Calculated properties

r²SCAN+D4 predicts that the (01-11) surface of 1T-MoS2 (space group P-3m1) (remark: perhaps lowered by a distortion) has a surface energy γ of 0.24 J m⁻².

RPBE predicts that the (001) surface plane of BiZr8Te15 (space group Cm, No. 8) (slab: large) has a hydrogen adsorption energy calculated with the RPBE functional of 0.17 eV, a nitrogen adsorption energy calculated with the RPBE functional of -0.96 eV and a hydrogen adsorption energy minus nitrogen adsorption energy calculated with the RPBE functional of 1.13 eV.

r²SCAN gives Ag8HgV7F48 (space group P21/m) an average volume per atom of 14.8 Å³ per atom.

r²SCAN+rVV10 predicts that BaYAgTe3 (space group Cmcm, No. 63) has an enthalpy of formation of -1.49 eV per atom.

r²SCAN predicts that yttrium ruthenate (Y2Ru2O7) (space group Fd-3m, No. 227) (remark: the magnetic order is undecided) has a net magnetization of 0.00 μ_B/atom.

HSE predicts that MgGaSbTe (space group R3m, No. 160) has a calculated E_g^dir of 1.10 eV and a calculated band-gap energy (incl. SOC) of 0.86 eV.

r²SCAN gives the (0001) surface plane of NiPt3 (space group P-3m1, No. 164) (slab: large) a fluorine adsorption energy calculated with the r²SCAN functional of 0.66 eV.

r²SCAN predicts that TiTaIr2 (space group P4/mmm, No. 123) has an average volume per atom of 15.4 Å³ per atom.

r²SCAN gives the (113) surface plane of Ni5AlP (space group P4/mmm, No. 123) (treated as non-magnetic) a work function of 4.90 eV.

r²SCAN+U ΔSCF, scaled to measurement predicts that Sr2BN2F (space group Pnma, No. 62) has an estimated energy of the first Ce³⁺ 4f–5d absorption band of 2.69 eV.

G0W0 with spin-orbit coupling gives LiBiSe2 (space group R-3m) a calculated band gap of 0.99 eV.

r²SCAN predicts that tetragonal trisodium phosphate has a density ρ of 2.68 g/cm³, a signed distance to the hull of all other phases (positive above) of 33 meV/atom and a cohesive energy of the solid of 4.59 eV per atom. In experiments on it, the cohesive energy is 3550.7 kJ/mol, or 4.6 eV per atom (enthalpy of atomisation at 298.15 K).